DFT results

Within r2SCAN meta-GGA, Sr₂Rh₃Sb₂ (space group C2/m, monoclinic) is found to have an energy of formation of -0.63 eV per atom.